| crystal | symmetry | system | functional | remark | result |
|---|---|---|---|---|---|
| diamond cubic elemental silicon | Fd-3m | H at an interstitial site neighboring Al at a substitutional site, charge 0, atom: Al with 1 H at 1.70 Å and 4 Si at 2.38 to 3.07 Å, part of the defect | HSE06 ΔSCF on r2SCAN geometries | such values missed their lab check, which had only other elements; one k-point can split like atoms by about 0.3 eV | core-level Al 2p binding-energy shift (relative to Al on Si's site at charge -1) 1.15 eV |
| 1L MoS2 covered by amorphous Al2O3 | - | Al atom (bonded to 1 F at 1.66 Å and 3 O at 1.74 to 1.81 Å; bonded to the added F; 1.9 Å into the amorphous Al2O3 from the interface) at an O dangling bond (backed by one Al) with F in place of the O (charge 0; 0.8 Å into the amorphous Al2O3 from the interface) in a stack | r2SCAN ΔSCF on HSE06+D3(BJ) geometries | atoms' shifts narrowly missed their lab check; one small model of the interface; the frozen core made Al's shifts 12% off in test molecules | core-level Al 2p binding-energy shift (relative to the same atom without the defect) 0.23 eV |